Relaxed structures from a DFT study of an Al vacancy near the interface of pseudomorphic Al0.25Ga0.75N on GaN(0001)

They can include metastable forms and reference structures, such as a clean host or a free molecule. Learned potentials proposed many of the starting structures, and made any amorphous part.

A periodic cell (Al19Ga140N160, charge +2, net moment 1 μB), relaxed in r2SCAN:
319
Lattice="12.7344 0 0 0 11.0283 0 0 0 25.7721" pbc="T T T"
N 6.048 7.278 0.314
N 7.929 4.606 0.649
N 9.5 7.345 0.635
N 3.158 1.825 0.662
N 6.357 1.837 0.699
N 9.534 1.831 0.653
N 12.714 1.833 0.703
N 4.741 4.543 0.741
N 1.566 4.588 0.717
N 11.126 4.589 0.693
N 3.1 7.363 0.738
N 12.695 7.353 0.655
N 1.566 10.107 0.706
N 4.734 10.106 0.699
N 7.948 10.094 0.685
N 11.115 10.097 0.695
Ga 1.569 0.915 1.344
Ga 4.749 0.938 1.341
Ga 7.954 0.925 1.334
Ga 11.123 0.911 1.334
Ga 9.549 3.652 1.32
Ga 11.13 6.424 1.318
Ga 9.537 9.181 1.329
Ga 12.709 9.184 1.34
Ga 6.341 9.27 1.292
Ga 3.13 3.633 1.365
Ga 6.358 3.661 1.355
Ga 12.71 3.661 1.353
Ga 1.512 6.419 1.363
Ga 4.612 6.353 1.357
Ga 8.062 6.354 1.351
Ga 3.141 9.204 1.377
N 7.918 6.433 3.248
N 6.343 9.157 3.221
N 1.573 0.914 3.291
N 4.757 0.912 3.284
N 7.94 0.906 3.277
N 11.12 0.913 3.282
N 3.158 3.663 3.302
N 6.352 3.668 3.29
N 9.523 3.671 3.268
N 12.709 3.669 3.296
N 1.557 6.424 3.3
N 4.746 6.424 3.269
N 11.109 6.43 3.267
N 3.158 9.186 3.306
N 9.53 9.176 3.271
N 12.712 9.181 3.287
Ga 6.351 1.824 3.937
Ga 9.533 1.829 3.933
Ga 12.712 1.83 3.939
Ga 1.564 4.584 3.95
Ga 4.753 4.576 3.941
Ga 7.937 4.577 3.938
Ga 11.118 4.59 3.93
Ga 3.146 7.349 3.945
Ga 6.33 7.343 3.926
Ga 12.702 7.349 3.943
Ga 9.534 7.354 3.934
Ga 1.562 10.108 3.946
Ga 4.753 10.102 3.927
Ga 7.942 10.095 3.916
Ga 11.123 10.105 3.932
Ga 3.162 1.824 3.95
N 3.171 1.829 5.89
N 6.354 1.833 5.879
N 9.534 1.834 5.877
N 12.719 1.832 5.884
N 1.576 4.589 5.891
N 4.761 4.59 5.88
N 7.944 4.595 5.874
N 11.124 4.591 5.876
N 3.167 7.345 5.883
N 6.349 7.346 5.863
N 9.529 7.345 5.871
N 12.713 7.346 5.885
N 1.575 10.104 5.888
N 4.767 10.1 5.87
N 7.939 10.099 5.861
N 11.123 10.103 5.877
Ga 1.575 0.914 6.536
Ga 4.764 0.911 6.53
Ga 7.945 0.911 6.523
Ga 11.127 0.914 6.528
Ga 3.168 3.67 6.534
Ga 6.353 3.67 6.531
Ga 9.537 3.671 6.528
Ga 12.716 3.67 6.533
Ga 1.573 6.427 6.534
Ga 4.759 6.427 6.531
Ga 7.941 6.429 6.529
Ga 11.124 6.426 6.53
Ga 3.17 9.186 6.53
Ga 6.353 9.184 6.527
Ga 9.533 9.186 6.525
Ga 12.716 9.186 6.532
N 1.583 0.917 8.481
N 4.769 0.914 8.476
N 7.951 0.913 8.471
N 11.133 0.916 8.476
N 3.177 3.674 8.479
N 6.36 3.673 8.477
N 9.541 3.674 8.474
N 12.724 3.674 8.481
N 1.583 6.431 8.479
N 4.768 6.431 8.475
N 7.949 6.431 8.472
N 11.131 6.43 8.476
N 3.177 9.188 8.478
N 6.359 9.185 8.472
N 9.54 9.187 8.473
N 12.725 9.188 8.478
Ga 3.178 1.835 9.122
Ga 6.361 1.833 9.121
Ga 9.542 1.835 9.118
Ga 12.726 1.834 9.123
Ga 1.585 4.593 9.124
Ga 4.768 4.593 9.124
Ga 7.953 4.593 9.122
Ga 11.133 4.593 9.123
Ga 3.176 7.349 9.123
Ga 6.359 7.35 9.122
Ga 9.542 7.349 9.122
Ga 12.726 7.35 9.121
Ga 1.584 10.107 9.123
Ga 4.77 10.106 9.123
Ga 7.95 10.107 9.121
Ga 11.135 10.107 9.121
N 0 1.835 11.075
N 3.185 1.838 11.071
N 6.367 1.836 11.073
N 9.549 1.838 11.067
N 1.595 4.596 11.075
N 4.774 4.597 11.075
N 7.96 4.597 11.073
N 11.139 4.596 11.075
N 3.185 7.35 11.075
N 9.55 7.349 11.073
N 0 7.352 11.07
N 6.367 7.352 11.07
N 1.59 10.11 11.075
N 4.778 10.11 11.075
N 7.956 10.11 11.073
N 11.144 10.11 11.073
Ga 1.595 0.92 11.716
Ga 4.775 0.92 11.717
Ga 7.96 0.92 11.716
Ga 11.141 0.92 11.714
Ga 0.001 3.676 11.705
Ga 3.185 3.675 11.717
Ga 6.367 3.676 11.706
Ga 9.55 3.675 11.715
Ga 1.591 6.434 11.717
Ga 4.778 6.434 11.718
Ga 7.957 6.434 11.717
Ga 11.144 6.435 11.716
Ga 0 9.188 11.715
Ga 3.185 9.19 11.707
Ga 6.367 9.189 11.718
Ga 9.55 9.19 11.704
N 1.632 0.94 13.676
N 4.752 0.939 13.679
N 7.996 0.94 13.676
N 11.119 0.94 13.674
N 3.193 3.645 13.678
N 9.557 3.644 13.676
N 0.009 3.68 13.653
N 6.373 3.68 13.654
N 1.571 6.454 13.678
N 4.815 6.454 13.679
N 7.935 6.453 13.678
N 11.182 6.454 13.676
N 0.008 9.157 13.676
N 3.192 9.192 13.655
N 6.374 9.157 13.678
N 9.556 9.193 13.652
Ga 0.009 1.841 14.287
Al 3.192 1.843 14.279
Ga 6.374 1.843 14.291
Al 9.559 1.841 14.275
Ga 1.601 4.599 14.291
Ga 4.784 4.6 14.295
Ga 7.966 4.598 14.291
Ga 11.151 4.598 14.288
Al 0.011 7.355 14.278
Ga 3.194 7.355 14.294
Al 6.375 7.355 14.281
Ga 9.559 7.355 14.289
Ga 1.601 10.112 14.29
Ga 4.783 10.112 14.294
Ga 7.966 10.112 14.291
Ga 11.15 10.112 14.286
N 3.199 1.848 16.178
N 9.564 1.843 16.173
N 0.015 1.878 16.247
N 11.189 4.582 16.249
N 0.02 7.356 16.177
N 6.383 7.357 16.181
N 11.126 10.095 16.247
N 6.38 1.884 16.254
N 1.579 4.584 16.255
N 4.822 4.588 16.26
N 7.941 4.583 16.255
N 3.204 7.392 16.258
N 9.566 7.391 16.251
N 1.639 10.096 16.252
N 4.76 10.096 16.258
N 8.002 10.096 16.254
Ga 1.613 0.928 16.845
Ga 4.784 0.93 16.848
Ga 7.978 0.93 16.842
Ga 11.152 0.927 16.84
Al 0.018 3.681 16.84
Ga 9.566 3.674 16.843
Ga 7.969 6.442 16.847
Ga 11.167 6.441 16.843
Ga 0.016 9.189 16.844
Al 3.198 9.194 16.849
Al 9.566 9.195 16.84
Ga 3.202 3.678 16.853
Al 6.381 3.685 16.852
Ga 1.607 6.443 16.852
Ga 4.801 6.446 16.86
Ga 6.382 9.187 16.854
N 0.025 3.682 18.738
N 9.571 9.194 18.738
N 1.647 0.947 18.81
N 4.761 0.949 18.813
N 8.007 0.95 18.806
N 11.129 0.943 18.804
N 9.57 3.646 18.809
N 3.213 3.655 18.825
N 6.383 3.692 18.759
N 1.593 6.462 18.823
N 4.845 6.469 18.84
N 7.952 6.458 18.817
N 11.203 6.458 18.809
N 0.021 9.16 18.808
N 3.202 9.191 18.751
N 6.387 9.153 18.828
Ga 0.018 1.849 19.399
Al 9.571 1.843 19.396
Al 3.203 1.85 19.407
Ga 6.385 1.854 19.406
Ga 1.607 4.599 19.407
Ga 4.803 4.613 19.427
Ga 7.98 4.602 19.404
Ga 11.173 4.596 19.395
Al 0.029 7.361 19.401
Ga 3.217 7.365 19.424
Al 6.411 7.358 19.428
Ga 9.578 7.362 19.394
Ga 1.615 10.115 19.403
Ga 4.785 10.118 19.401
Ga 7.988 10.119 19.393
Ga 11.158 10.112 19.398
N 9.573 1.84 21.289
N 3.202 1.861 21.304
N 0.041 7.359 21.298
N 0.017 1.879 21.365
N 6.384 1.898 21.377
N 1.583 4.586 21.376
N 4.836 4.626 21.426
N 7.96 4.583 21.384
N 11.206 4.577 21.359
N 3.244 7.392 21.425
N 6.452 7.355 21.368
N 9.592 7.389 21.37
N 1.645 10.098 21.37
N 4.754 10.105 21.364
N 8.02 10.105 21.354
N 11.128 10.09 21.365
Ga 9.592 3.661 21.949
Ga 11.196 6.432 21.947
Ga 6.393 9.212 21.941
Al 9.568 9.195 21.949
Ga 1.614 0.933 21.957
Ga 4.785 0.941 21.959
Ga 7.986 0.935 21.953
Ga 11.155 0.921 21.956
Al 0.025 3.675 21.961
Ga 3.203 3.689 21.969
Al 6.393 3.695 21.972
Ga 1.617 6.441 21.965
Ga 8.039 6.421 22.022
Ga 4.867 6.486 21.999
Ga 0.018 9.191 21.958
Al 3.201 9.209 21.971
N 9.531 9.141 23.848
N 11.108 0.921 23.92
N 1.631 0.953 23.921
N 4.739 0.997 23.925
N 8.009 0.957 23.916
N 9.584 3.628 23.911
N 0.021 3.671 23.859
N 3.204 3.677 23.938
N 6.405 3.74 23.874
N 11.2 6.439 23.908
N 1.574 6.458 23.933
N 0 9.15 23.921
N 3.175 9.208 23.873
N 6.343 9.414 23.85
N 4.946 6.562 24.155
Ga 8.032 4.671 24.45
Ga 9.508 7.269 24.433
Al 9.563 1.837 24.526
Ga 12.729 1.836 24.523
Al 3.173 1.86 24.537
Ga 6.393 1.857 24.52
Ga 1.586 4.597 24.541
Ga 11.172 4.585 24.512
Al 12.725 7.36 24.53
Ga 1.571 10.132 24.528
Ga 7.992 10.118 24.511
Ga 11.13 10.085 24.516
Ga 4.725 10.169 24.527
Ga 4.803 4.527 24.599
Ga 3.088 7.433 24.596
N 5.95 7.248 24.79

A periodic cell (Al19Ga140N160, charge +2, net moment 1 μB), relaxed in r2SCAN:
319
Lattice="12.7344 0 0 0 11.0283 0 0 0 25.7721" pbc="T T T"
N 6.568 7.462 0.322
N 0.007 1.84 0.702
N 3.18 1.839 0.652
N 9.567 1.841 0.657
N 6.366 1.853 0.703
N 1.59 4.599 0.696
N 4.784 4.61 0.657
N 7.963 4.581 0.705
N 11.15 4.602 0.703
N 0.014 7.366 0.652
N 3.208 7.357 0.655
N 9.584 7.375 0.708
N 1.608 10.103 0.7
N 4.765 10.123 0.703
N 7.992 10.133 0.707
N 11.153 10.112 0.706
Ga 1.593 0.917 1.333
Ga 11.153 0.922 1.339
Ga 4.759 0.959 1.339
Ga 7.984 0.969 1.339
Ga 3.155 3.647 1.32
Ga 0.001 3.67 1.345
Ga 6.368 3.68 1.346
Ga 9.585 3.651 1.34
Ga 1.561 6.433 1.321
Ga 11.193 6.435 1.339
Ga 0.01 9.195 1.338
Ga 3.183 9.195 1.346
Ga 4.526 6.289 1.443
Ga 8.168 6.328 1.388
Ga 9.579 9.21 1.367
Ga 6.379 9.428 1.389
N 1.599 0.923 3.283
N 4.777 0.922 3.285
N 7.964 0.927 3.286
N 11.145 0.925 3.289
N 0.006 3.681 3.291
N 3.193 3.682 3.271
N 6.366 3.682 3.288
N 9.554 3.68 3.287
N 1.603 6.441 3.272
N 4.782 6.437 3.296
N 7.962 6.44 3.274
N 11.152 6.438 3.286
N 0.006 9.192 3.288
N 3.189 9.188 3.288
N 6.373 9.19 3.273
N 9.558 9.197 3.303
Ga 0.005 1.842 3.937
Ga 3.182 1.841 3.94
Ga 6.37 1.837 3.94
Ga 9.561 1.841 3.946
Ga 1.595 4.599 3.933
Ga 7.962 4.581 3.947
Ga 11.151 4.598 3.94
Ga 0.007 7.359 3.942
Ga 6.38 7.36 3.935
Ga 1.591 10.117 3.937
Ga 4.762 10.12 3.947
Ga 11.157 10.12 3.943
Ga 4.78 4.57 3.962
Ga 3.165 7.372 3.962
Ga 9.575 7.367 3.951
Ga 7.982 10.124 3.951
N 0.003 1.841 5.883
N 3.187 1.843 5.882
N 6.369 1.842 5.882
N 9.552 1.841 5.887
N 1.596 4.599 5.878
N 4.777 4.598 5.89
N 7.96 4.599 5.882
N 11.145 4.598 5.883
N 0.005 7.354 5.884
N 3.187 7.355 5.89
N 6.37 7.355 5.868
N 9.552 7.354 5.885
N 1.596 10.112 5.882
N 4.779 10.111 5.882
N 7.959 10.112 5.885
N 11.146 10.112 5.887
Ga 1.593 0.922 6.533
Ga 4.777 0.924 6.534
Ga 7.961 0.924 6.537
Ga 11.147 0.923 6.535
Ga 0.003 3.678 6.532
Ga 3.18 3.678 6.538
Ga 6.371 3.676 6.541
Ga 9.556 3.679 6.535
Ga 1.591 6.432 6.538
Ga 4.779 6.437 6.537
Ga 7.962 6.436 6.535
Ga 11.147 6.434 6.535
Ga 0.004 9.193 6.535
Ga 3.183 9.197 6.54
Ga 6.369 9.194 6.536
Ga 9.556 9.195 6.538
N 1.592 0.92 8.478
N 4.775 0.92 8.478
N 7.957 0.92 8.479
N 11.142 0.921 8.479
N 0 3.678 8.479
N 3.183 3.678 8.48
N 6.367 3.678 8.483
N 9.55 3.679 8.479
N 1.592 6.434 8.48
N 4.777 6.435 8.477
N 7.957 6.435 8.476
N 11.142 6.435 8.479
N 0 9.192 8.479
N 3.184 9.192 8.483
N 6.367 9.19 8.476
N 9.55 9.192 8.481
Ga 0 1.839 9.125
Ga 3.183 1.839 9.124
Ga 6.366 1.837 9.128
Ga 9.55 1.84 9.124
Ga 1.592 4.596 9.128
Ga 4.774 4.597 9.127
Ga 7.96 4.598 9.127
Ga 11.141 4.597 9.125
Ga -0.001 7.354 9.125
Ga 3.183 7.352 9.127
Ga 6.367 7.354 9.127
Ga 9.55 7.352 9.126
Ga 1.59 10.112 9.127
Ga 4.777 10.112 9.127
Ga 7.957 10.111 9.127
Ga 11.144 10.112 9.126
N 3.182 1.838 11.07
N 6.364 1.836 11.076
N 9.547 1.839 11.07
N 12.732 1.836 11.074
N 1.592 4.596 11.076
N 4.771 4.597 11.076
N 7.958 4.597 11.075
N 11.137 4.597 11.075
N 3.182 7.35 11.075
N 9.547 7.35 11.075
N 6.364 7.353 11.071
N 12.732 7.352 11.07
N 1.587 10.111 11.075
N 4.776 10.111 11.075
N 7.953 10.111 11.075
N 11.142 10.11 11.075
Ga 1.59 0.92 11.718
Ga 4.771 0.92 11.72
Ga 7.957 0.92 11.719
Ga 11.138 0.92 11.717
Ga 3.181 3.674 11.719
Ga 6.364 3.676 11.708
Ga 9.547 3.675 11.718
Ga 12.731 3.676 11.707
Ga 1.587 6.434 11.719
Ga 4.774 6.434 11.72
Ga 7.954 6.434 11.72
Ga 11.14 6.434 11.718
Ga 3.181 9.191 11.708
Ga 6.364 9.189 11.72
Ga 9.547 9.19 11.708
Ga 12.731 9.189 11.718
N 1.618 0.936 13.675
N 4.74 0.935 13.677
N 7.984 0.935 13.676
N 11.106 0.936 13.674
N 3.179 3.639 13.676
N 9.544 3.64 13.676
N 6.362 3.675 13.654
N 12.728 3.675 13.651
N 1.556 6.45 13.676
N 4.801 6.45 13.677
N 7.922 6.45 13.677
N 11.167 6.451 13.675
N 3.179 9.189 13.653
N 6.362 9.153 13.677
N 9.544 9.189 13.653
N 12.729 9.154 13.675
Al 3.178 1.836 14.278
Ga 6.362 1.837 14.291
Al 9.545 1.837 14.278
Ga 12.729 1.837 14.289
Ga 1.586 4.593 14.289
Ga 4.77 4.594 14.292
Ga 7.953 4.595 14.293
Ga 11.136 4.594 14.29
Ga 3.178 7.351 14.291
Al 6.362 7.351 14.281
Ga 9.544 7.351 14.292
Al 12.728 7.351 14.277
Ga 1.587 10.108 14.289
Ga 4.771 10.107 14.293
Ga 7.953 10.108 14.293
Ga 11.136 10.108 14.29
N 3.177 1.835 16.174
N 9.543 1.836 16.174
N 12.727 1.871 16.246
N 1.553 4.574 16.248
N 11.165 4.575 16.247
N 12.726 7.35 16.173
N 6.359 7.35 16.178
N 1.617 10.088 16.248
N 11.104 10.089 16.248
N 6.36 1.873 16.25
N 4.799 4.576 16.252
N 7.92 4.577 16.253
N 3.177 7.385 16.251
N 9.54 7.385 16.252
N 4.739 10.088 16.253
N 7.98 10.088 16.253
Ga 1.59 0.919 16.844
Ga 4.763 0.92 16.846
Ga 7.957 0.92 16.848
Ga 11.129 0.92 16.844
Ga 3.175 3.666 16.843
Al 6.36 3.674 16.845
Ga 9.543 3.667 16.846
Al 12.725 3.673 16.84
Ga 1.577 6.434 16.843
Ga 4.775 6.435 16.847
Ga 11.139 6.434 16.845
Al 3.176 9.188 16.843
Al 9.543 9.188 16.844
Ga 12.726 9.182 16.844
Ga 7.943 6.436 16.854
Ga 6.36 9.178 16.855
N 6.356 3.674 18.744
N 12.722 3.672 18.735
N 3.176 9.184 18.742
N 9.542 9.188 18.741
N 1.616 0.933 18.806
N 4.735 0.934 18.81
N 7.982 0.935 18.811
N 11.1 0.935 18.806
N 3.173 3.634 18.809
N 9.539 3.636 18.809
N 1.548 6.448 18.808
N 4.798 6.448 18.817
N 11.163 6.45 18.808
N 7.909 6.453 18.824
N 6.359 9.141 18.825
N 12.726 9.15 18.806
Al 3.174 1.831 19.399
Ga 6.359 1.841 19.404
Al 9.543 1.835 19.402
Ga 12.725 1.839 19.399
Ga 1.572 4.586 19.395
Ga 4.768 4.587 19.393
Ga 7.945 4.589 19.406
Ga 11.137 4.589 19.4
Al 6.35 7.344 19.422
Ga 3.171 7.353 19.392
Ga 9.541 7.358 19.405
Al 12.722 7.351 19.398
Ga 1.588 10.102 19.401
Ga 4.762 10.103 19.404
Ga 7.958 10.104 19.406
Ga 11.129 10.104 19.4
N 3.174 1.829 21.294
N 9.543 1.836 21.297
N 12.72 7.351 21.293
N 6.357 1.879 21.374
N 12.728 1.869 21.364
N 1.542 4.569 21.36
N 4.787 4.568 21.377
N 7.913 4.577 21.372
N 11.163 4.575 21.367
N 6.325 7.331 21.355
N 3.165 7.379 21.375
N 9.534 7.392 21.373
N 1.622 10.081 21.369
N 4.735 10.085 21.37
N 7.983 10.086 21.373
N 11.104 10.088 21.366
Ga 3.154 3.653 21.95
Ga 1.556 6.423 21.949
Ga 1.588 0.913 21.956
Ga 4.761 0.92 21.956
Ga 7.957 0.924 21.958
Ga 11.13 0.919 21.956
Al 6.359 3.679 21.961
Ga 9.541 3.667 21.957
Al 12.719 3.667 21.957
Ga 4.735 6.412 21.967
Ga 7.935 6.438 21.974
Ga 11.136 6.434 21.956
Al 3.181 9.185 21.959
Ga 6.359 9.174 21.969
Al 9.547 9.192 21.963
Ga 12.727 9.181 21.955
N 1.63 0.919 23.923
N 11.11 0.937 23.922
N 4.727 0.954 23.923
N 7.99 0.979 23.927
N 3.158 3.632 23.915
N 9.553 3.632 23.924
N 6.33 3.725 23.866
N 12.723 3.665 23.857
N 1.55 6.44 23.914
N 8.082 6.377 23.908
N 11.199 6.455 23.923
N 0.008 9.149 23.92
N 3.21 9.138 23.863
N 9.563 9.205 23.869
N 6.38 9.345 23.9
Ga 4.719 4.673 24.446
Ga 3.232 7.268 24.444
Ga 0.002 1.832 24.516
Al 3.172 1.839 24.521
Al 9.564 1.845 24.525
Ga 6.347 1.862 24.514
Ga 1.565 4.584 24.507
Ga 7.953 4.568 24.518
Ga 11.144 4.595 24.514
Al 0.013 7.359 24.521
Ga 9.597 7.384 24.521
Ga 1.605 10.085 24.516
Ga 4.747 10.125 24.517
Ga 8.005 10.149 24.521
Ga 11.158 10.116 24.52
N 6.514 7.435 24.924

A periodic cell (Al19Ga140N160, charge +2, net moment 1 μB), relaxed in r2SCAN:
319
Lattice="12.7344 0 0 0 11.0283 0 0 0 25.7721" pbc="T T T"
N 6.198 7.455 0.338
N 7.941 4.624 0.634
N 9.51 7.353 0.631
N 9.529 1.841 0.652
N 12.714 1.846 0.703
N 3.167 1.865 0.659
N 6.356 1.861 0.705
N 1.576 4.608 0.709
N 4.77 4.619 0.715
N 11.133 4.596 0.687
N 3.126 7.391 0.72
N 12.705 7.363 0.654
N 1.558 10.13 0.709
N 7.933 10.11 0.711
N 11.109 10.107 0.698
N 4.717 10.151 0.719
Ga 1.575 0.943 1.344
Ga 7.951 0.94 1.341
Ga 11.121 0.925 1.335
Ga 3.159 3.685 1.346
Ga 6.367 3.695 1.34
Ga 9.545 3.676 1.313
Ga 12.719 3.679 1.349
Ga 4.691 6.446 1.307
Ga 7.962 6.429 1.257
Ga 11.125 6.433 1.314
Ga 9.533 9.185 1.336
Ga 12.705 9.194 1.342
Ga 6.316 9.262 1.306
Ga 4.747 0.97 1.353
Ga 1.537 6.441 1.352
Ga 3.132 9.225 1.38
N 4.763 6.46 3.239
N 7.908 6.461 3.2
N 6.339 9.188 3.238
N 1.578 0.936 3.289
N 4.758 0.938 3.29
N 7.941 0.927 3.28
N 11.121 0.929 3.281
N 3.17 3.691 3.287
N 6.355 3.691 3.275
N 9.526 3.689 3.261
N 12.716 3.687 3.291
N 1.566 6.445 3.291
N 11.114 6.445 3.262
N 3.158 9.208 3.307
N 9.529 9.194 3.273
N 12.712 9.199 3.286
Ga 12.715 1.848 3.936
Ga 3.165 1.853 3.946
Ga 6.354 1.851 3.935
Ga 9.533 1.85 3.93
Ga 1.573 4.605 3.939
Ga 4.762 4.611 3.92
Ga 7.941 4.614 3.91
Ga 11.122 4.605 3.923
Ga 3.158 7.367 3.932
Ga 6.341 7.368 3.924
Ga 9.523 7.36 3.91
Ga 12.706 7.364 3.936
Ga 1.562 10.128 3.945
Ga 4.753 10.126 3.932
Ga 7.939 10.115 3.917
Ga 11.121 10.12 3.931
N 3.172 1.848 5.887
N 9.536 1.849 5.875
N 12.72 1.845 5.882
N 6.356 1.85 5.877
N 1.579 4.603 5.883
N 4.764 4.61 5.866
N 7.947 4.613 5.856
N 11.127 4.603 5.87
N 3.172 7.359 5.874
N 6.353 7.361 5.862
N 9.529 7.356 5.856
N 12.716 7.36 5.88
N 1.576 10.118 5.887
N 4.766 10.118 5.874
N 7.941 10.114 5.863
N 11.124 10.116 5.877
Ga 1.578 0.929 6.533
Ga 4.765 0.929 6.527
Ga 7.946 0.926 6.521
Ga 11.128 0.927 6.525
Ga 3.173 3.688 6.527
Ga 6.357 3.69 6.519
Ga 9.536 3.687 6.519
Ga 12.719 3.684 6.527
Ga 1.577 6.441 6.526
Ga 4.762 6.442 6.525
Ga 7.944 6.442 6.522
Ga 11.124 6.439 6.52
Ga 3.171 9.199 6.526
Ga 6.354 9.198 6.525
Ga 9.534 9.195 6.518
Ga 12.717 9.198 6.529
N 1.585 0.924 8.48
N 4.77 0.923 8.475
N 7.952 0.922 8.47
N 11.134 0.923 8.474
N 3.179 3.683 8.475
N 6.361 3.683 8.47
N 9.541 3.682 8.469
N 12.726 3.681 8.478
N 1.585 6.439 8.474
N 4.769 6.439 8.472
N 7.95 6.438 8.469
N 11.132 6.438 8.47
N 3.178 9.195 8.476
N 6.36 9.194 8.471
N 9.541 9.193 8.47
N 12.726 9.195 8.476
Ga 3.179 1.843 9.118
Ga 6.362 1.842 9.117
Ga 9.543 1.843 9.114
Ga 12.727 1.841 9.12
Ga 1.587 4.6 9.119
Ga 4.77 4.601 9.12
Ga 7.954 4.601 9.118
Ga 11.133 4.6 9.117
Ga 3.177 7.356 9.12
Ga 6.361 7.357 9.118
Ga 9.543 7.355 9.118
Ga 12.726 7.356 9.116
Ga 1.584 10.114 9.12
Ga 4.771 10.114 9.12
Ga 7.952 10.113 9.117
Ga 11.135 10.113 9.117
N 0 1.836 11.075
N 3.185 1.839 11.07
N 6.367 1.837 11.072
N 9.55 1.839 11.066
N 1.595 4.597 11.073
N 4.775 4.598 11.074
N 7.961 4.597 11.072
N 11.14 4.597 11.072
N 0 7.352 11.068
N 3.185 7.35 11.074
N 6.368 7.353 11.069
N 9.55 7.35 11.072
N 1.59 10.111 11.075
N 4.778 10.111 11.074
N 7.956 10.111 11.072
N 11.143 10.11 11.072
Ga 1.595 0.92 11.715
Ga 4.775 0.92 11.716
Ga 7.96 0.92 11.714
Ga 11.141 0.92 11.712
Ga 0.001 3.677 11.702
Ga 3.185 3.675 11.715
Ga 6.368 3.676 11.704
Ga 9.551 3.674 11.713
Ga 1.592 6.435 11.714
Ga 4.778 6.434 11.716
Ga 7.958 6.434 11.715
Ga 11.145 6.434 11.713
Ga 0 9.189 11.713
Ga 3.185 9.191 11.705
Ga 6.368 9.189 11.716
Ga 9.55 9.191 11.703
N 1.631 0.934 13.678
N 4.752 0.933 13.68
N 7.995 0.932 13.678
N 11.118 0.933 13.676
N 3.193 3.638 13.679
N 9.557 3.636 13.676
N 0.008 3.674 13.652
N 6.373 3.672 13.655
N 1.571 6.448 13.678
N 4.814 6.448 13.679
N 7.935 6.447 13.678
N 11.181 6.448 13.676
N 0.007 9.152 13.677
N 3.192 9.187 13.656
N 6.373 9.15 13.679
N 9.555 9.187 13.653
Ga 0.008 1.834 14.286
Al 3.193 1.835 14.28
Ga 6.374 1.834 14.294
Al 9.557 1.832 14.277
Ga 1.601 4.592 14.289
Ga 4.784 4.593 14.293
Ga 7.966 4.589 14.289
Ga 11.151 4.591 14.286
Al 0.01 7.348 14.276
Ga 3.193 7.349 14.293
Al 6.375 7.348 14.28
Ga 9.559 7.349 14.288
Ga 1.601 10.106 14.291
Ga 4.783 10.105 14.294
Ga 7.965 10.104 14.292
Ga 11.149 10.104 14.288
N 3.2 1.833 16.183
N 9.56 1.827 16.177
N 0.013 1.865 16.249
N 11.187 4.569 16.25
N 0.018 7.345 16.177
N 6.382 7.345 16.183
N 6.379 1.867 16.262
N 1.579 4.571 16.255
N 4.822 4.574 16.26
N 7.941 4.567 16.254
N 3.203 7.382 16.26
N 9.566 7.381 16.253
N 1.639 10.085 16.256
N 4.759 10.083 16.262
N 7.999 10.081 16.258
N 11.121 10.082 16.253
Ga 1.612 0.917 16.847
Ga 11.15 0.913 16.844
Al 0.017 3.668 16.84
Ga 9.566 3.658 16.843
Ga 1.605 6.43 16.849
Ga 7.971 6.426 16.842
Ga 11.166 6.428 16.842
Ga 0.013 9.177 16.845
Al 9.561 9.182 16.848
Ga 4.782 0.913 16.856
Ga 7.976 0.911 16.852
Ga 3.201 3.665 16.853
Al 6.38 3.67 16.852
Ga 4.799 6.432 16.856
Al 3.198 9.184 16.854
Ga 6.38 9.172 16.857
N 0.025 3.666 18.738
N 1.646 0.934 18.814
N 4.761 0.922 18.83
N 8.002 0.917 18.825
N 11.126 0.924 18.809
N 3.213 3.635 18.826
N 9.571 3.619 18.811
N 6.383 3.671 18.76
N 1.591 6.446 18.82
N 7.956 6.434 18.81
N 11.202 6.441 18.81
N 4.841 6.45 18.836
N 0.016 9.145 18.811
N 6.382 9.128 18.836
N 3.204 9.181 18.761
N 9.558 9.178 18.755
Ga 0.015 1.833 19.401
Al 3.202 1.833 19.414
Ga 6.384 1.835 19.413
Al 9.566 1.817 19.404
Ga 1.608 4.583 19.406
Ga 4.803 4.596 19.423
Ga 7.983 4.579 19.401
Ga 11.172 4.576 19.394
Al 0.027 7.345 19.4
Al 6.415 7.326 19.417
Ga 9.577 7.339 19.398
Ga 3.212 7.351 19.42
Ga 1.61 10.103 19.404
Ga 4.791 10.091 19.422
Ga 7.971 10.087 19.42
Ga 11.152 10.094 19.403
N 3.209 1.842 21.314
N 9.558 1.8 21.3
N 0.04 7.344 21.296
N 6.465 7.3 21.348
N 0.011 1.862 21.367
N 6.383 1.875 21.385
N 1.588 4.57 21.374
N 4.841 4.612 21.422
N 7.967 4.551 21.375
N 11.205 4.553 21.358
N 3.238 7.385 21.414
N 9.592 7.364 21.372
N 1.637 10.09 21.37
N 4.776 10.064 21.418
N 7.972 10.05 21.418
N 11.112 10.069 21.372
Ga 9.594 3.629 21.949
Ga 11.2 6.41 21.947
Ga 1.611 0.925 21.965
Ga 4.79 0.919 21.969
Ga 7.969 0.898 21.97
Ga 11.152 0.9 21.963
Al 0.028 3.661 21.961
Ga 3.212 3.68 21.974
Al 6.398 3.677 21.968
Ga 1.617 6.427 21.964
Ga 8.055 6.377 22.037
Ga 4.858 6.478 21.981
Ga 6.368 9.103 21.981
Ga 0.011 9.175 21.959
Al 3.184 9.196 21.978
Al 9.559 9.162 21.962
N 4.759 0.946 23.933
N 7.966 0.861 23.936
N 11.102 0.907 23.924
N 1.639 0.968 23.926
N 9.584 3.59 23.907
N 0.034 3.667 23.857
N 3.251 3.703 23.94
N 6.42 3.725 23.864
N 11.214 6.421 23.904
N 1.588 6.459 23.928
N 9.509 9.113 23.858
N 12.723 9.146 23.92
N 3.14 9.227 23.872
N 4.982 6.719 24.086
N 6.221 8.879 24.085
Ga 8.046 4.653 24.447
Ga 9.531 7.243 24.443
Al 9.545 1.798 24.533
Ga 12.728 1.838 24.527
Al 3.194 1.874 24.54
Ga 6.387 1.851 24.537
Ga 1.605 4.599 24.537
Ga 11.176 4.564 24.512
Al 0.002 7.353 24.533
Ga 1.548 10.146 24.536
Ga 11.12 10.076 24.525
Ga 4.863 4.62 24.574
Ga 3.117 7.441 24.572
Ga 7.972 10.027 24.57
Ga 4.669 10.147 24.572
N 5.979 7.582 24.693
